Computed values

Q: What does hybrid DFT (HSE06) give for AgRu (space group Pm-3m, cubic) (remark: doubtful: it includes the strain energy of another functional's geometry)?
A: The formation energy from the elements is 1.08 eV per atom.